Simulation summary

r²SCAN+rVV10 run on tetragonal Ba1 Bi2 Cu1 (P4/nmm) finished: imaginary dielectric function ε2 (interband only) at 3 eV = 13, imaginary dielectric function ε2 (interband only) at 5 eV = 5.8
r²SCAN run on monoclinic Pt5 Rh1 Zn6 (P2/m) finished: imaginary dielectric function ε2 (interband only) at 0.5 eV = 25, imaginary dielectric function ε2 (interband only) at 0.75 eV = 17, imaginary dielectric function ε2 (interband only) at 1 eV = 15, imaginary dielectric function ε2 (interband only) at 1.25 eV = 16, imaginary dielectric function ε2 (interband only) at 1.5 eV = 17, imaginary dielectric function ε2 (interband only) at 2 eV = 15
r²SCAN run on Pd2Ag2Au7 (Immm) finished: imaginary dielectric function ε2 (interband only) at 0.5 eV = 95, imaginary dielectric function ε2 (interband only) at 0.75 eV = 40, imaginary dielectric function ε2 (interband only) at 1 eV = 19, imaginary dielectric function ε2 (interband only) at 1.25 eV = 16, imaginary dielectric function ε2 (interband only) at 1.5 eV = 18, imaginary dielectric function ε2 (interband only) at 2 eV = 16
r²SCAN run on monoclinic Au5 Pd5 Zn2 (C2/m) finished: imaginary dielectric function ε2 (interband only) at 0.5 eV = 80, imaginary dielectric function ε2 (interband only) at 0.75 eV = 30, imaginary dielectric function ε2 (interband only) at 1 eV = 23, imaginary dielectric function ε2 (interband only) at 1.25 eV = 22, imaginary dielectric function ε2 (interband only) at 1.5 eV = 20, imaginary dielectric function ε2 (interband only) at 2 eV = 14
r²SCAN run on tetragonal ordered YAu2Ga1.5Al0.5 (P-4m2) finished: imaginary dielectric function ε2 (interband only) at 0.5 eV = 48, imaginary dielectric function ε2 (interband only) at 0.75 eV = 35, imaginary dielectric function ε2 (interband only) at 1 eV = 22, imaginary dielectric function ε2 (interband only) at 1.25 eV = 14, imaginary dielectric function ε2 (interband only) at 1.5 eV = 18, imaginary dielectric function ε2 (interband only) at 2 eV = 11
r²SCAN run on orthorhombic Ag1 C4 Zr6 (Cmcm) finished: imaginary dielectric function ε2 (interband only) at 3 eV = 12, imaginary dielectric function ε2 (interband only) at 5 eV = 9.0
r²SCAN+rVV10 run on tetragonal Ga1 Si1 Te4 (I-4) finished: imaginary dielectric function ε2 (interband only) at 3 eV = 8.0, imaginary dielectric function ε2 (interband only) at 5 eV = 12
r²SCAN run on tetragonal Cu1 Ru3 Sc4 (P4/mmm) finished: imaginary dielectric function ε2 (interband only) at 3 eV = 13, imaginary dielectric function ε2 (interband only) at 5 eV = 11
r²SCAN run on tetragonal Al2 Au1 Ni1 (P4/mmm) finished: imaginary dielectric function ε2 (interband only) at 0.5 eV = 40, imaginary dielectric function ε2 (interband only) at 0.75 eV = 17, imaginary dielectric function ε2 (interband only) at 1 eV = 9.1, imaginary dielectric function ε2 (interband only) at 1.25 eV = 13, imaginary dielectric function ε2 (interband only) at 1.5 eV = 24, imaginary dielectric function ε2 (interband only) at 2 eV = 21
r²SCAN run on rhombohedral Rh3 Sc2 Zr2 (R-3m) finished: imaginary dielectric function ε2 (interband only) at 3 eV = 11, imaginary dielectric function ε2 (interband only) at 5 eV = 12
r²SCAN+rVV10 run on 1T-platinum diselenide (P-3m1) finished: imaginary dielectric function ε2 (interband only) at 0.5 eV = 2.1, imaginary dielectric function ε2 (interband only) at 0.75 eV = 4.8, imaginary dielectric function ε2 (interband only) at 1 eV = 11, imaginary dielectric function ε2 (interband only) at 1.25 eV = 26, imaginary dielectric function ε2 (interband only) at 1.5 eV = 34, imaginary dielectric function ε2 (interband only) at 2 eV = 19
r²SCAN run on Pd6AuBi3 (C2/m) finished: imaginary dielectric function ε2 (interband only) at 0.5 eV = 67, imaginary dielectric function ε2 (interband only) at 0.75 eV = 44, imaginary dielectric function ε2 (interband only) at 1 eV = 39, imaginary dielectric function ε2 (interband only) at 1.25 eV = 36, imaginary dielectric function ε2 (interband only) at 1.5 eV = 30, imaginary dielectric function ε2 (interband only) at 2 eV = 20
r²SCAN run on tetragonal La1 Rh2 Si2 (P4/nmm) finished: imaginary dielectric function ε2 (interband only) at 3 eV = 11, imaginary dielectric function ε2 (interband only) at 5 eV = 8.9
r²SCAN run on ZrNi3 (R-3m) finished: imaginary dielectric function ε2 (interband only) at 3 eV = 21, imaginary dielectric function ε2 (interband only) at 5 eV = 8.4
r²SCAN run on orthorhombic Rh3 Te2 (Ibam) finished: imaginary dielectric function ε2 (interband only) at 0.5 eV = 47, imaginary dielectric function ε2 (interband only) at 0.75 eV = 38, imaginary dielectric function ε2 (interband only) at 1 eV = 34, imaginary dielectric function ε2 (interband only) at 1.25 eV = 29, imaginary dielectric function ε2 (interband only) at 1.5 eV = 30, imaginary dielectric function ε2 (interband only) at 2 eV = 23
r²SCAN run on Mg6Pt2Ag (P-3m1) finished: imaginary dielectric function ε2 (interband only) at 3 eV = 7.9, imaginary dielectric function ε2 (interband only) at 5 eV = 3.8
r²SCAN run on orthorhombic Co2 S2 Sc7 (Imm2) finished: imaginary dielectric function ε2 (interband only) at 3 eV = 11, imaginary dielectric function ε2 (interband only) at 5 eV = 7.3
r²SCAN run on cubic Ni7 V1 (Fm-3m) finished: imaginary dielectric function ε2 (interband only) at 0.5 eV = 104, imaginary dielectric function ε2 (interband only) at 0.75 eV = 112, imaginary dielectric function ε2 (interband only) at 1 eV = 75, imaginary dielectric function ε2 (interband only) at 1.25 eV = 59, imaginary dielectric function ε2 (interband only) at 1.5 eV = 52, imaginary dielectric function ε2 (interband only) at 2 eV = 28
r²SCAN run on tetragonal Pt4 Ru1 W5 (P4/mmm) finished: imaginary dielectric function ε2 (interband only) at 0.5 eV = 62, imaginary dielectric function ε2 (interband only) at 0.75 eV = 63, imaginary dielectric function ε2 (interband only) at 1 eV = 53, imaginary dielectric function ε2 (interband only) at 1.25 eV = 42, imaginary dielectric function ε2 (interband only) at 1.5 eV = 37, imaginary dielectric function ε2 (interband only) at 2 eV = 31
r²SCAN run on tetragonal Ag1 Ga2 La1 Ni1 (P4/nmm) finished: imaginary dielectric function ε2 (interband only) at 3 eV = 9.4, imaginary dielectric function ε2 (interband only) at 5 eV = 8.1
r²SCAN run on Sr2Ca6Au (Fm-3m) finished: imaginary dielectric function ε2 (interband only) at 0.5 eV = 50, imaginary dielectric function ε2 (interband only) at 0.75 eV = 29, imaginary dielectric function ε2 (interband only) at 1 eV = 24, imaginary dielectric function ε2 (interband only) at 1.25 eV = 15, imaginary dielectric function ε2 (interband only) at 1.5 eV = 12, imaginary dielectric function ε2 (interband only) at 2 eV = 5.7
r²SCAN run on hexagonal Ca1 Ni2 Zn3 (P6/mmm) finished: imaginary dielectric function ε2 (interband only) at 0.5 eV = 86, imaginary dielectric function ε2 (interband only) at 0.75 eV = 41, imaginary dielectric function ε2 (interband only) at 1 eV = 31, imaginary dielectric function ε2 (interband only) at 1.25 eV = 18, imaginary dielectric function ε2 (interband only) at 1.5 eV = 14, imaginary dielectric function ε2 (interband only) at 2 eV = 13
r²SCAN run on YAg2Sn2 (I4/mmm) finished: imaginary dielectric function ε2 (interband only) at 0.5 eV = 29, imaginary dielectric function ε2 (interband only) at 0.75 eV = 43, imaginary dielectric function ε2 (interband only) at 1 eV = 40, imaginary dielectric function ε2 (interband only) at 1.25 eV = 28, imaginary dielectric function ε2 (interband only) at 1.5 eV = 22, imaginary dielectric function ε2 (interband only) at 2 eV = 17
r²SCAN+rVV10 run on monoclinic Au1 Pt1 Se2 Y4 (P2/m) finished: imaginary dielectric function ε2 (interband only) at 0.5 eV = 41, imaginary dielectric function ε2 (interband only) at 0.75 eV = 22, imaginary dielectric function ε2 (interband only) at 1 eV = 17, imaginary dielectric function ε2 (interband only) at 1.25 eV = 15, imaginary dielectric function ε2 (interband only) at 1.5 eV = 11, imaginary dielectric function ε2 (interband only) at 2 eV = 6.3